Computed values

| compound | case | functional | remark | result |
|---|---|---|---|---|
| bare Al(111) | surface Al atom (bonded to 9 Al, and to Zn of the adsorbate; 0.1 Å above the adsorbate-free surface's top heavy atom; one of 3 alike) beside reacted ZnEt2 (split into C2H5Zn (on Al) and C2H5 (on Al)), coverage 0.91 per nm² | r2SCAN on r2SCAN+rVV10 geometries | other products may be lower | atoms-in-molecules (AIM) charge on Al in the ground state 0.18 e; Al Bader charge (core-hole state, incl. hole charge) -1.30 e |
| w-AlN | O<sub>N</sub>–Mg<sub>Al</sub>, q = 0 | DFT-r2SCAN | - | average Bader charge of 3 Al atoms 2.4 Å from the defect center 2.41 e; average Bader charge of 2 N atoms 2.5 Å from the defect center -2.37 e; Q_N (Bader, single atom at r = 2.6 Å from the defect centre) -2.37 e; Q_N (Bader, single atom at r = 2.9 Å from the defect centre) -2.40 e; average Bader charge of 2 N atoms 3.2 Å from the defect center -2.40 e; Q_Al (Bader, single atom at r = 3.3 Å from the defect centre) 2.40 e |